{"compound": "Mg2Pd3In", "space_group": "P-3m1", "method": "r2SCAN", "permittivity at 633 nm (ε1)": -8.4, "permittivity at 633 nm (ε2)": 4.7}
{"compound": "HfAgB", "space_group": "Cmcm", "method": "r2SCAN", "bulk modulus [GPa]": 169}
{"compound": "MgV4O8F4", "space_group": "P1", "method": "r²SCAN+U", "mean Bader basin volume (Mg) [Å³]": 4.8, "mean Bader basin volume (V) [Å³]": 7.1, "mean Bader basin volume (O) [Å³]": 14.8, "mean Bader basin volume (F) [Å³]": 14.2}
{"compound": "Ti4AlC2Sb", "space_group": "P-6m2", "method": "r2SCAN", "mean Bader charge (Ti) [e]": 1.47, "mean Bader charge (Al) [e]": -0.82, "mean Bader charge (C) [e]": -2.09, "mean Bader charge (Sb) [e]": -0.89}
{"compound": "Mn6CoNi", "space_group": "P4/mmm", "method": "r2SCAN", "mean Bader charge (Mn) [e]": 0.22, "mean Bader charge (Co) [e]": -0.61, "mean Bader charge (Ni) [e]": -0.72}
{"compound": "Cs3GeCl6", "space_group": "P21/c", "method": "r²SCAN+rVV10", "net moment [μB/atom]": 0.00}
{"compound": "Ca2Pt4Zn3In", "space_group": "P-4m2", "method": "r2SCAN", "colour CIELAB (L*)": 85, "colour CIELAB (a*)": -1, "colour CIELAB (b*)": 9, "colour CIELAB (C*)": 9}
{"compound": "KIBr", "space_group": "C2/m", "method": "HSE06", "computed band gap [eV]": 2.82}
{"compound": "Y6GaSe3S2", "space_group": "C2/m", "method": "r2SCAN", "elastic constant (C46) [GPa]": 22.8}
{"compound": "potassium lithium rhodium fluoride KLiRhF5", "space_group": "C2/c", "method": "r2SCAN", "electron density of states mass [m_e]": 9.5, "effective density of conduction states at 300 K [per cm³]": 7.4e+20, "distance to the next conduction band [eV]": 0.81, "hole mass [m_e]": 4.6, "hole density of states mass [m_e]": 14, "effective density of valence states at 300 K [per cm³]": 1.4e+21}
{"compound": "CaBi2O(PO4)2", "space_group": "Pnma", "method": "r²SCAN+SOC", "valence spin splitting [meV]": 0.00, "valence spin splitting coefficient α [eV Å]": 0.00, "conduction spin splitting [meV]": 0.00, "conduction spin splitting coefficient α [eV Å]": 0.00}
{"compound": "CsSrBi", "space_group": "P4/nmm", "method": "r²SCAN+rVV10 shifted to the HSE06 gap", "refractive index at 589 nm (across c)": 3.26, "refractive index at 589 nm (along c)": 3.66}